Calculated properties

formula & system & theory & d_min(C_ads-W_surf) [Å] \\
\hline
CO on W(110) bearing a (2×1) half layer of O at threefold sites & adsorbed as the whole molecule, 0.88 per square nanometre & vdW-DF2 & 2.09 \\